{"compound": "amorphous-phase Ga2O3", "system": "Ga atom (bonded to 4 O at 1.82 to 1.89 Å) (the 2nd highest in coupling of 4 such), defect-free, melt-quenched sample 8", "method": "LAK on r2SCAN geometries", "remark": "such values missed their lab check; a learned potential made the glass; the sign means little, as η is near 1", "⁷¹Ga quadrupolar coupling constant C_Q [MHz]": 18.1}
{"compound": "amorphous In-Ga-Zn-O (In:Ga:Zn = 3:2:1)", "system": "Ga atom (bonded to 5 O; to 6 O without the defect; 3.68 Å from the defect) at interstitial H (charge -1; as H on metal; nearest metals Ga at 1.7 Å, In at 2.1 Å, In at 2.1 Å, In at 2.9 Å and Ga at 3.2 Å)", "method": "LAK on r2SCAN geometries", "remark": "such values missed their lab check; a learned potential made the glass; usually not the lowest form at this charge", "⁷¹Ga quadrupolar coupling constant C_Q [MHz]": -17.7}